r2SCAN gives ScTi2W [P4/mmm] a mean Sc Bader volume of 14.9 Å3, a mean Ti Bader volume of 16.1 Å3 and a mean W Bader volume of 27.1 Å3.